Computed values

tungsten dioxide (WO2) (space group Fm-3m)
functional: hybrid DFT (HSE06)
lowest zone-centre optic mode frequency (negative when imaginary): -449.5 cm⁻¹

TiCrNiAl (space group F-43m), +1.2% uniaxial strain along [001]
functional: DFT (LDA)
calculated band gap: 0.00 eV

Ge4S2SeTe (space group Cm)
functional: HLE16
CBM effective mass: 0.20 m₀

Na2CuSbS4 (space group I-42m)
functional: PET-OMAD-S (machine-learned potential)
isotropic shear modulus μ (Hill approximation): 6.22 GPa
E_VRH: 17.71 GPa
elastic stiffness constant C11: 44.43 GPa
elastic stiffness constant C12: 36.37 GPa
elastic stiffness constant C13: 30.59 GPa
elastic stiffness constant C33: 70.32 GPa